AlN(11-20) surface without adsorbates, reaction NH3(g) → NH2* + H* (dissociative adsorption; NH2 goes to the Al atom and H to the N atom) at two bonded surface atoms (bare Al and bare N), surface cell area 1.07 nm² by RPBE//r2SCAN+rVV10 (remark: r2SCAN+rVV10 missed its lab check on barriers) => energy barrier measured from the adsorbed state 1.22 eV, relative energy of the transition state (zero = separated reactants) -0.14 eV, ΔE‡_rev 0.88 eV
(2×1)-reconstructed Ge(100) carrying one Cl on every dimer atom, etch step H(g) → H (on its neighbour Ge), with the surface's Ge-Ge parted (the first reaction of H• near the Ge-Ge back bond of (*Ge)2(*GeCl)GeCl), surface unit cell of 1.28 nm² by r2SCAN+rVV10 (remark: this method missed its lab check on barriers; a lower path may exist; another bond may react more easily; semilocal DFT tends to lower or remove radicals' barriers; the saddle may be that of another motion) => energy barrier from the adsorbed state 0.00 eV, apparent activation barrier relative to the separated reactants -0.07 eV, activation barrier in the reverse direction 1.02 eV, overall activation barrier (maximum energy increase from any state to a subsequent one) 0.00 eV
bare InAs(110), reaction HfCl4 → HfCl3* + Cl* (dissociative adsorption), 1.57 nm² cell by HSE06-D3(BJ)//r2SCAN+rVV10 (remark: r2SCAN+rVV10 missed its lab check on barriers) => energy barrier measured from the adsorbed state 0.50 eV, relative energy of the transition state (zero = separated reactants) -1.04 eV, ΔE‡_rev 0.13 eV, effective energy barrier (largest climb from any state to any later state on the path) 0.50 eV
(0001) face of beta-Si3N4 carrying 6.0 NH2 and 6.0 NH groups per square nanometer, etch step (*N)2(*NH)Zr(NH2) + HCl(g) → (*N)2(*NH)ZrCl + NH3(g) (HCl replacing NH2; Zr in place of the reacting Si atom; the site also has a dative bond to *NH), 1.50 nm² supercell by RPBE//r2SCAN+rVV10 (remark: r2SCAN+rVV10 missed its lab check on barriers; a barrierless path may exist; a higher saddle may lie on the way; the saddle covers only a later part of the step; the saddle may be that of another motion) => barrier height above the first point on the reaction path 0.21 eV, transition state energy ETS referenced to the free reactants -1.15 eV, largest forward energy span between any two states of the reaction profile, including desorption 0.21 eV
clean iridium (111) surface, reaction MoO2Cl* → MoO2* + Cl* (further dissociation; following MoO2Cl2 → MoO2Cl* + Cl*; the grafted Mo is bonded to three Ir of the surface), surface cell area 1.02 nm² by rev-vdW-DF2//r2SCAN+rVV10 (remark: not checked against measurements) => activation energy 0.63 eV, ΔE‡_rev 0.17 eV
HfO2(-111) (monoclinic, chlorinated, terminal Cl 2.3/nm², bridging Cl 6.9/nm²), reaction Cl* + MoOCl4 → MoOCl5* (bound by one of its O in the place of that Cl), 1.31 nm² surface unit cell by r2SCAN+rVV10 (remark: this method missed its lab check on barriers; includes the strain of a crowded layer) => reaction barrier from the adsorbed state 0.90 eV, ΔETS (vs. separated reactants) 0.28 eV
wurtzite CoO(0001) with 5.7 bridging OH per nm² (a model of cobalt's native oxide), reaction C5H7O2* + H2 → Hacac + H* at a full inhibitor layer of acetylacetone (enol) (bound by Hacac + OH* → C5H7O2* + H2O; 2.8 per nm²), 1.40 nm² cell by rev-vdW-DF2//r2SCAN+rVV10 (remark: r2SCAN+rVV10 missed its lab check on layers' densities and losses; a higher saddle may lie on the way; this method nearly closes the oxide's gap) => reaction barrier from the adsorbed state 1.19 eV, ΔETS (vs. separated reactants) 1.09 eV
clean tungsten (110) surface, reaction MoCl4* → MoCl3* + Cl* (further dissociation; following MoCl5 → MoCl4* + Cl*; the grafted Mo is bonded to four W of the surface), surface cell area 1.13 nm² by RPBE//r2SCAN+rVV10 (remark: not checked against measurements) => activation energy 0.00 eV
clean Si(001)-2×1, strained by +3.0% in its plane, with its top layer of P, reaction 2 P (top layer) → P2(g) + a dimer vacancy (desorption of a group V dimer) at the two atoms of one dimer (bare P and bare P), 2.51 nm² cell by RPBE//r2SCAN+rVV10 (remark: not checked against measurements; for the first to leave a perfect terrace; no saddle was found) => activation energy 4.46 eV
chlorine-passivated silicon (001) 2×1 surface at −3.0% strain parallel to the surface, reaction GeH4(g) + Cl* → H* + GeH3Cl(g) (exchange with a surface group; the two bonds swap partners) at a surface Si atom, surface cell area 2.22 nm² by rev-vdW-DF2//r2SCAN+rVV10 (remark: not checked against measurements) => energy barrier measured from the adsorbed state 1.64 eV, relative energy of the transition state (zero = separated reactants) 1.50 eV, ΔE‡_rev (adsorbed products) 1.04 eV
otherwise clean Si(001)-2×1, with its top three layers of Ge, reaction H* + H* → H2(g) (recombinative desorption) at the two atoms of one dimer (Ge-H and Ge-H), surface cell area 2.36 nm² by rev-vdW-DF2//r2SCAN+rVV10 (remark: r2SCAN+rVV10 missed its lab check on barriers; a higher saddle may lie on the way; other bonds change too; the surface rearranged as it relaxed) => activation energy 1.70 eV, ΔE‡_rev (adsorbed products) 0.98 eV
dried amorphous SiO2 surface exposing strained Si sites (free OH density 1.4 nm⁻²), reaction PH3 → PH2* + H* (opening one of the surface's Si-O bonds), 1.45 nm² surface unit cell by ωB97M-V//r2SCAN+rVV10 (remark: r2SCAN+rVV10 missed its lab check on barriers; one patch of a glass that a learned potential made; the slab has a lower form) => reaction barrier from the adsorbed state 1.06 eV, ΔETS (vs. separated reactants) 0.50 eV